First-principles data

BaFe2As4O14 (C2/c) by MACE-MPA-0 (machine-learned potential) (remark: not the ground state) -> bulk modulus 38 GPa
antifluorite Mg2C by DFT-HSE06 -> calculated smallest direct gap 2.377 eV
Co2PdCu2 (C2/m), spiral magnetic structure, 120° turn angle by AM05 -> largest spin moment on one atom 1.345 μB, energy relative to the parallel start 148.2 meV per Co atom
MnFe2PtNi2 (P4mm) by DFT (LDA) (remark: doubtful) -> net moment 0.00 μB/atom
YPd2Bi (Pm-3m) by TPSS (remark: doubtful: it includes the strain energy of another functional's geometry) -> energy relative to the Fm-3m order 103.3 meV/atom
Ta5Mo3 (P4/mmm) by DFT-PBEsol (remark: doubtful: it relaxed to a cell whose proportions differ from the given one's by over 8%) -> elastic constant C33 363.3 GPa, elastic constant C44 43.15 GPa, highest zone-centre vibration of the computed cell 236.2 cm⁻¹, Poisson's ratio (Hill average) 0.374, longitudinal speed of sound in a polycrystal 4.625 km/s, transverse speed of sound in a polycrystal 2.071 km/s
MgCuZn2O4 (I-42m), pressurized to 2 GPa by DFT-PBEsol -> volume 11.6 Å³/atom
Ti2Ni4ZnAl (P-3m1), -3.6% uniaxial strain along [1-100] by DFT-HSE06 -> volume 12.9 Å³/atom